Simulation summary

Compound & Case & Method & Remark & Mean cation–O bond length for 2-coordinate O on the negatively polarized surface [Å] & Average net Bader charge of O with 2 cation neighbors at the P− surface [e] & Mean cation–O bond length for 3-coordinate O on the negatively polarized surface [Å] & Average net Bader charge of O with 3 cation neighbors at the P− surface [e] & Mean cation–O bond length for 4-coordinate O on the negatively polarized surface [Å] & Average net Bader charge of O with 4 cation neighbors at the P− surface [e] \\
\hline
substrate-free Hf₀.₅Zr₀.₅O₂ film with a thickness of 2 cation layers, cut parallel to the (100) plane of the polar Pca21 crystal & polar axis c, Hf and Zr in alternate planes, with 2 H2O taken up on each face per 26 Å² cell & r2SCAN+rVV10 & not checked against measurements & 2.01 & -1.26 & 2.14 & -1.34 & 2.18 & -1.33 \\